DFT results

Q: What does HSE06 (partly with r2SCAN force constants) + T-matrix give for Cd on Al's site in wurtzite AlN in P63mc (charge -1) (remark: not checked against measurements; the defect's scattering is probably a little low; a charged defect's resonance can depend on the cell's size; from a small supercell, whose images affect the defect strongly)?
A: The f_res,min from the phonon scattering phase shifts, sharp or broad resonance is 3.5 THz.

Task: estimate the PBEsol (partly with r2SCAN force constants) + T-matrix result for a tungsten-for-tin substitution (W_Sn) in rutile tin dioxide in P4₂/mnm (defect charge of +2) (remark: not checked against measurements; the defect's scattering is probably a little low; a charged defect's resonance can depend on the cell's size; the change in the bonds probably reaches beyond the atoms calculated).
Answer: f_res,min from the phonon scattering phase shifts, sharp or broad resonance 2.1 THz

Q: What does PBEsol (partly with r2SCAN force constants) + T-matrix give for an antimony-for-aluminum substitution (Sb_Al) in zincblende aluminum phosphide in F-43m (charge-neutral) (remark: not checked against measurements; from a small supercell, whose images affect the defect strongly; the force constants are rough)?
A: The f_res,min from the phonon scattering phase shifts, sharp or broad resonance is 1.4 THz.

Q: What does r2SCAN + T-matrix give for V_C in 4H-silicon carbide (4H structure, k site of the C sublattice, defect charge +2) (remark: not checked against measurements; the defect's scattering is probably a little low; a charged defect's resonance can depend on the cell's size; a lower structure may have been missed; this charge state may not be the stable one)?
A: The f_res,min from the phonon scattering phase shifts, sharp or broad resonance is 5.0 THz.

Q: What does PBEsol (partly with r2SCAN force constants) + T-matrix give for cadmium on a lattice site (Cd_C) in cubic diamond (carbon) (defect charge of -2) (remark: not checked against measurements; from a small supercell, whose images affect the defect strongly)?
A: The f_res,min from the phonon scattering phase shifts, sharp or broad resonance is 5.8 THz.

Task: estimate the r2SCAN + T-matrix result for a chlorine-for-oxygen substitution (Cl_O) in alpha-beryllium oxide (defect charge of +1) (remark: not checked against measurements; the defect's scattering is probably a little low; a charged defect's resonance can depend on the cell's size).
Answer: f_res,min from the phonon scattering phase shifts, sharp or broad resonance 8.0 THz

Task: estimate the PBEsol (partly with r2SCAN force constants) + T-matrix result for an yttrium-for-gallium substitution (Y_Ga) in beta-gallium oxide in C2/m (oct. Ga site, charge state 0) (remark: not checked against measurements).
Answer: f_res,min from the phonon scattering phase shifts, sharp or broad resonance 2.4 THz

Task: estimate the r2SCAN + T-matrix result for Cu on In's site in bixbyite In2O3 in Ia-3 (S6-symmetric In site, charge +2) (remark: not checked against measurements; the defect's scattering is probably a little low; a charged defect's resonance can depend on the cell's size; sensitive to a small gap between the defect's levels).
Answer: f_res,min from the phonon scattering phase shifts, sharp or broad resonance 4.6 THz

Task: estimate the r2SCAN + T-matrix result for an iron interstitial defect (Feᵢ) in cubic aluminum arsenide (neutral charge state, spin magnetic moment 2 μ_B) (remark: not checked against measurements; leaves out scattering by the defect's spin or reorientation).
Answer: f_res,min from the phonon scattering phase shifts, sharp or broad resonance 4.4 THz

Task: estimate the HSE06 (partly with r2SCAN force constants) + T-matrix result for a hafnium-for-gallium substitution (Hf_Ga) in cubic gallium phosphide (defect charge of +1) (remark: not checked against measurements; the defect's scattering is probably a little low; a charged defect's resonance can depend on the cell's size; from a small supercell, whose images affect the defect strongly).
Answer: f_res,min from the phonon scattering phase shifts, sharp or broad resonance 2.1 THz

Task: estimate the PBEsol (partly with r2SCAN force constants) + T-matrix result for a nickel interstitial defect (Niᵢ) in monoclinic hafnium oxide (defect charge of +2) (remark: not checked against measurements; the defect's scattering is probably a little low; a charged defect's resonance can depend on the cell's size; the host's anharmonic force constants fit less well than usual).
Answer: f_res,min from the phonon scattering phase shifts, sharp or broad resonance 4.6 THz

Q: What does r2SCAN + T-matrix give for an antimony-for-zinc substitution (Sb_Zn) in B4 zinc oxide (defect charge of +1) (remark: not checked against measurements; the defect's scattering is probably a little low; a charged defect's resonance can depend on the cell's size)?
A: The f_res,min from the phonon scattering phase shifts, sharp or broad resonance is 1.5 THz.

Task: estimate the HSE06 (partly with r2SCAN force constants) + T-matrix result for I on As's site in zinc-blende GaAs in F-43m (charge +2) (remark: not checked against measurements; the defect's scattering is probably a little low; a charged defect's resonance can depend on the cell's size).
Answer: f_res,min from the phonon scattering phase shifts, sharp or broad resonance 3.5 THz

Q: What does HSE06 (partly with r2SCAN force constants) + T-matrix give for a lithium interstitial defect (Liᵢ) in rhombohedral indium gallium zinc oxide (ZnInGaO₄) in R3m (ordered host, defect in charge state +1) (remark: not checked against measurements; the defect's scattering is probably a little low; a charged defect's resonance can depend on the cell's size; the real, disordered material conducts heat much less well)?
A: The f_res,min from the phonon scattering phase shifts, sharp or broad resonance is 4.1 THz.

Task: estimate the HSE06 (partly with r2SCAN force constants) + T-matrix result for a lithium-for-magnesium substitution (Li_Mg) in rocksalt magnesium oxide (defect charge of -1) (remark: not checked against measurements; the defect's scattering is probably a little low; a charged defect's resonance can depend on the cell's size).
Answer: f_res,min from the phonon scattering phase shifts, sharp or broad resonance 14 THz

Task: estimate the PBEsol (partly with r2SCAN force constants) + T-matrix result for a silicon interstitial defect (Siᵢ) in cubic boron nitride (defect charge of +2) (remark: not checked against measurements; the defect's scattering is probably a little low; a charged defect's resonance can depend on the cell's size; from a small supercell, whose images affect the defect strongly).
Answer: f_res,min from the phonon scattering phase shifts, sharp or broad resonance 4.8 THz

Q: What does HSE06 (partly with r2SCAN force constants) + T-matrix give for a carbon-for-oxygen substitution (C_O) in alpha-alumina (neutral charge state, spin magnetic moment 2 μ_B) (remark: not checked against measurements; leaves out scattering by the defect's spin or reorientation)?
A: The f_res,min from the phonon scattering phase shifts, sharp or broad resonance is 8.6 THz.

Task: estimate the PBEsol (partly with r2SCAN force constants) + T-matrix result for an yttrium-for-boron substitution (Y_B) in cubic boron arsenide (neutral charge state, relaxed off-site Y, interstitial-vacancy-like configuration) (remark: not checked against measurements; from a small supercell, whose images affect the defect strongly).
Answer: f_res,min from the phonon scattering phase shifts, sharp or broad resonance 2.5 THz

Task: estimate the r2SCAN + T-matrix result for an arsenic interstitial defect (Asᵢ) in zincblende boron phosphide (defect charge of -1) (remark: not checked against measurements).
Answer: f_res,min from the phonon scattering phase shifts, sharp or broad resonance 4.1 THz

Q: What does r2SCAN + T-matrix give for Cd on Ga's site in wurtzite GaN in P63mc (charge -1) (remark: not checked against measurements; the defect's scattering is probably a little low; a charged defect's resonance can depend on the cell's size)?
A: The f_res,min from the phonon scattering phase shifts, sharp or broad resonance is 3.2 THz.